C16H14Cl2O3 (P21); r²SCAN+rVV10; electrons per atom (filled shells, C 2p): 2.7; band centre from the valence band top (filled shells, C 2p): -5.22 eV; electrons per atom (filled shells, H 1s): 0.6; band centre from the valence band top (filled shells, H 1s): -5.71 eV; electrons per atom (filled shells, O 2p): 4.4; band centre from the valence band top (filled shells, O 2p): -4.96 eV
rhombohedral O6Sc3V (#148); r²SCAN+U; electrons per atom (filled shells, Sc 3d): 1.2; band centre from the valence band top (filled shells, Sc 3d): -4.62 eV; electrons per atom (filled shells, V 3d): 3.1; band centre from the valence band top (filled shells, V 3d): -2.55 eV; electrons per atom (filled shells, O 2p): 5.0; band centre from the valence band top (filled shells, O 2p): -4.20 eV